{"compound": "TiMoTaC3", "space_group": "P3m1", "system": "-3% uniaxial strain along [0001], other dimensions held", "method": "HSEsol", "density of states within about 0.2 eV of the Fermi energy [states/eV per atom]": 0.256}